formula & symmetry & case & functional & remark & formation energy [eV] & expt. \\
\hline
BaNiSe2 & R-3m & neutral Ni vacancy, 32-atom cell, from the pure elements & PET-OMat-S (machine-learned potential) & - & 0.56 & - \\
W3GeSi5 & Fmm2 & neutral silicon vacancy (VSi) (next to 3 Ge, 2 Si and 5 W), supercell size: 27 atoms, reference: pure elements & r2SCAN meta-GGA & - & 2.12 & - \\
ordered Mg0.5Zn0.5O & P-4m2 & neutral magnesium vacancy (VMg), supercell size: 32 atoms, reference: pure elements & DFT-LDA & - & 8.86 & - \\
PbCdSSe & R3m & neutral Pb vacancy, 28-atom cell, from the pure elements & rVV10 & - & 2.27 & - \\
β-NaS & P63/mmc & neutral Na vacancy (site 2 of 2), under +1% of biaxial strain in the (0001) plane, 32-atom cell, Na-rich & DFT (PBEsol) & - & 2.30 & - \\
copper & I4/mmm & neutral lattice vacancy (VCu), (001) biaxial strain ε = -0.8%, 27-atom cell, relative to the pure elements & DFT (PBEsol) & doubtful: it includes the strain energy of another functional's geometry & 1.84 & Cu (Fm-3m): vacancy formation energy = 1.18 eV (single crystal, effective enthalpy, mono- and divacancies not separated, preliminary, differential thermal expansion) \\
Pt2AgZn & Pmmm & neutral platinum-on-zinc antisite defect (PtZn), +1% biaxial strain in the (100) plane ({100} in the parent tetragonal cell), 32-atom supercell, referenced to the pure elements & DFT (PBE) & doubtful: it includes the strain energy of another functional's geometry & 1.44 & - \\
GeSi2C2Sn & P3m1 & neutral silicon vacancy (VSi) (4-fold site), supercell size: 24 atoms, reference: pure elements & PET-OMAD-S (machine-learned potential) & - & 1.51 & - \\
TiHfCN & P4/mmm & neutral titanium vacancy (VTi), -1% biaxial epitaxial strain on (001) (ordered-phase indexing), 32-atom simulation cell, elemental phases as reference & PET-OMAD-S (machine-learned potential) & - & 5.82 & - \\
ordered Ga0.4Al0.6Sb & R3m & neutral oxygen interstitial (O_i), supercell size: 30 atoms, reference: pure elements & SevenNet-0 (machine-learned potential) & - & -2.81 & - \\
As4P3Br3 & - & neutral arsenic vacancy (VAs) (next to 4 P) in a sheet, supercell size: 30 atoms, reference: pure elements & DFT (PBE) & doubtful & 0.82 & - \\
ordered In0.5Al0.5N & I-42d & neutral indium vacancy (VIn), supercell size: 32 atoms, reference: pure elements & SevenNet-l3i5 (machine-learned potential) & - & 5.60 & - \\
HfZr3O8 & Amm2 & neutral Zr interstitial, 24-atom cell, from the pure elements & DFT (PBE) & doubtful & 3.48 & - \\
Ge3Si4 & P1 & neutral silicon-on-germanium antisite defect (SiGe) (site 1 of 6), in the silicon-rich limit, using a cell of 28 atoms & PET-OMAD-S (machine-learned potential) & - & 0.02 & - \\
Au3Ag3Sn2 & P-6m2 & neutral silver-on-tin antisite defect (AgSn) (site 2 of 2), supercell size: 24 atoms, reference: pure elements & DFT (PBE) & doubtful: it includes the strain energy of another functional's geometry & -0.48 & - \\
NaPd3O4 & Pm-3n & neutral palladium vacancy (VPd), supercell size: 32 atoms, reference: pure elements & r2SCAN meta-GGA & - & 3.44 & - \\
Ga5AlSb6 & P3m1 & neutral native aluminum interstitial (Al_i), supercell size: 36 atoms, reference: pure elements & DFT (PBEsol) & - & 1.83 & - \\
yttrium hexaboride & Pm-3m & neutral native boron interstitial (B_i), in the yttrium-rich limit, using a cell of 28 atoms & optB88-vdW & doubtful: it includes the strain energy of another functional's geometry & 3.95 & - \\
ordered W0.5Mo0.5Si2 & P4/mmm & neutral silicon-on-molybdenum antisite defect (SiMo), supercell size: 24 atoms, reference: pure elements & DFT (PBEsol) & - & 5.25 & - \\
Cs2Rb2Cl3Br & Pmm2 & neutral chlorine-on-bromine antisite defect (ClBr), +0.8% biaxial strain in the (100) plane ({110} in the parent tetragonal cell), 32-atom supercell, referenced to the pure elements & MACE-MPA-0+D3(BJ) (machine-learned potential) & - & -0.27 & - \\
Sb4Se3Te3 & P-1 & neutral Te vacancy (3-fold site), 30-atom cell, from the pure elements & PET-OMAD-S (machine-learned potential) & doubtful: it includes the strain energy of another functional's geometry & 1.33 & - \\
ordered MoS0.5Se1.5 & P-1 & neutral selenium vacancy (VSe) (site 3 of 3), supercell size: 24 atoms, reference: pure elements & rev-vdW-DF2 & - & 2.98 & - \\
ZrSn4S10 & P-3m1 & neutral sulfur vacancy (VS) (site 3 of 5), supercell size: 45 atoms, reference: pure elements & PET-OMat-S+D3(BJ) (machine-learned potential) & - & 1.72 & - \\
V2Si3C5 & P3m1 & neutral carbon-on-silicon antisite defect (C_Si) (site 3 of 3), supercell size: 40 atoms, reference: pure elements & MACE-MPA-0 (machine-learned potential) & - & 3.93 & - \\